Simulation summary

## Sr$_6$CN$_2$Te [P4/mmm]
DFT (PBEsol) results
enthalpy of formation: -0.4 eV per atom

## wurtzite SiGe [P6$_3$mc]
DFT (PBEsol) results
unit-cell parameter a: 3.913 Å
unit-cell edge length c: 6.463 Å
ρ$_{calc}$: 3.904 g/cm^3
mean nearest-neighbour distance: 2.401 Å

## Ni$_2$RuCuAl$_2$ [P$\bar{4}$m2], at 10 GPa
DFT (PBE) results
cell volume per atom: 14 Å3/atom

## MgCoO$_2$ [Pmc2$_1$]
r2SCAN0 results
max. atomic spin moment m$_s$: 2.683 Bohr magnetons

## GeSn$_6$C [Pm]
DFT (PBEsol) results
enthalpy of formation: 0.4 eV per atom

## ZrNbSi$_2$ [Pmmm], at 2.5 GPa
DFT (PBEsol) results
remark: without LO-TO splitting
highest optical phonon frequency at Γ: 400 1/cm

## NaLiAl2O4 [Pc]
WC results
orientationally averaged effective hole mass (harmonic average): 2.857 m_e

## hexagonal WSi$_2$, under biaxial strain of -3.6% in the (0001) plane
DFT (PBE) results
strain energy E$_s$: 51.90 meV atom⁻¹
mean in-plane normal stress in the tension-positive convention: -18.08 GPa

## rock-salt LaN
DFT (PBEsol) results
ρ$_{calc}$: 7.006 g/cm^3
mean nearest-neighbour distance: 2.627 Å
unit-cell parameter a: 5.253 Å
mean distance d$_{avg}$ of the 6 nearest atoms from the N site: 2.627 Å
experiment: density = 6.73 g/cm³ (cubic, 298 K), a = 5.301 Å (NaCl type)

## Sn$_2$Ge$_3$Te$_5$ [Cm], under biaxial strain of +1.6% in the (001) plane
DFT (PBE) results
unit-cell parameter a: 14.77 Å
lattice parameter b: 4.402 Å
unit-cell edge length c: 10.63 Å
ρ$_{calc}$: 6.023 g/cm^3
mean nearest-neighbour distance: 2.898 Å
minimum first-shell distance around Ge: 2.823 Å

## Sc3AuN [Pm-3m, no. 221]
PET-OMat-S (machine-learned potential) results
bulk modulus: 111 GPa

## NiZrF$_6$ [Fm$\bar{3}$m]
DFT (PBE) results
ρ$_{calc}$: 3.331 g/cm^3
mean nearest-neighbour distance: 2.014 Å
unit-cell parameter a: 8.073 Å
mean distance d$_{avg}$ of the 6 nearest atoms from the Ni site: 2.012 Å